First-principles data

Sr2ZnO2I2 (I4/mmm), sheet, 3 layers / r2SCAN+D3(BJ) / energy of cleavage: 0.28 J/m^2